First-principles data

r²SCAN run on VMo7 (space group P4/mmm) finished: absorption of a small sphere in water (400 to 700 nm) = 9.4 μm²/μm³, absorption of a small sphere in water (700 to 1350 nm) = 3.9 μm²/μm³
r²SCAN run on Au₆InSn intermetallic (space group I4/mmm) finished: absorption of a small sphere in water (400 to 700 nm) = 17 μm²/μm³, absorption of a small sphere in water (700 to 1350 nm) = 3.3 μm²/μm³
r²SCAN run on Sr₂Mg₅In₅ intermetallic (space group Pmmm) finished: absorption of a small sphere in water (400 to 700 nm) = 15 μm²/μm³, absorption of a small sphere in water (700 to 1350 nm) = 4.1 μm²/μm³
r²SCAN run on Zn₂Ga₅ intermetallic (space group R3̄m) finished: absorption of a small sphere in water (400 to 700 nm) = 5.8 μm²/μm³, absorption of a small sphere in water (700 to 1350 nm) = 1.1 μm²/μm³
r²SCAN run on ScMgNi intermetallic (space group Cmcm) finished: absorption of a small sphere in water (400 to 700 nm) = 20 μm²/μm³, absorption of a small sphere in water (700 to 1350 nm) = 4.7 μm²/μm³
r²SCAN run on Y₂Pd₃ intermetallic (space group Cmce) finished: absorption of a small sphere in water (400 to 700 nm) = 16 μm²/μm³, absorption of a small sphere in water (700 to 1350 nm) = 6.9 μm²/μm³
r²SCAN run on nickel cobalt telluride (Ni₂CoTe₂) (space group Ibam) finished: absorption of a small sphere in water (400 to 700 nm) = 19 μm²/μm³, absorption of a small sphere in water (700 to 1350 nm) = 4.7 μm²/μm³
r²SCAN run on Mg₆PtGa₂ intermetallic (space group P6̄2m) finished: absorption of a small sphere in water (400 to 700 nm) = 11 μm²/μm³, absorption of a small sphere in water (700 to 1350 nm) = 3.0 μm²/μm³
r2SCAN+rVV10 run on CTe₂Ti₂ (space group P3̄m1) finished: absorption of a small sphere in water (400 to 700 nm) = 14 μm²/μm³, absorption of a small sphere in water (700 to 1350 nm) = 5.6 μm²/μm³
r²SCAN run on ZrIrSn (space group P-62c) finished: absorption of a small sphere in water (400 to 700 nm) = 9.6 μm²/μm³, absorption of a small sphere in water (700 to 1350 nm) = 3.1 μm²/μm³
r²SCAN run on Cu2AuSn4 (space group R-3m) finished: absorption of a small sphere in water (400 to 700 nm) = 9.2 μm²/μm³, absorption of a small sphere in water (700 to 1350 nm) = 2.5 μm²/μm³
r²SCAN run on Ca₅Sn₄ intermetallic (space group C2/m) finished: absorption of a small sphere in water (400 to 700 nm) = 13 μm²/μm³, absorption of a small sphere in water (700 to 1350 nm) = 3.7 μm²/μm³